Crystal & Space group & Case & Theory & DOS within ~0.4 eV of E$_F$ [states/eV per atom] \\
\hline
ScRuAl$_5$ & P4/mmm & substitutional Pt impurity at the Ru site (Pt$_{Ru}$), 1-in-4 replacement & DFT (PBEsol) & 0.338 \\
Ti$_{12}$AgZn$_3$ & P4/mmm & neutral Ti monovacancy (V$_{Ti}$) (site 4 of 5), 32-site supercell & DFT (PBEsol) & 1.355 \\
BaAu$_2$GaAl & I-4m2 & neutral H interstitial (H$_{i}$), 25-site supercell & DFT (PBEsol) & 0.482 \\
Hf4TaNb3N8 & Pm & neutral Hf vacancy (site 2 of 4), 32-atom cell & r2SCAN+SOC & 0.329 \\